Simulation summary

PbB2Se4 in I422
functional: DFT-HSE06
calculated max. energy gap near EF: 2.495 eV
calculated energy gap between occupied and unoccupied states: 2.495 eV

Ga4Al2AsSb5 in C2
functional: DFT-r2SCAN
harmonic mean of the directional hole effective masses: 0.128 m₀